DFT results

rev-vdW-DF2 predicts that the reaction Rh(cod)(Cp)* → Rh(cod)* + (Cp)* on Rh(211) (cod: 1,5-cyclooctadiene) (remark: this method missed its lab check; an adsorbate's ring lies on the surface, and has nearly left its metal) has an activation barrier from the adsorbed reactant of 0.24 eV.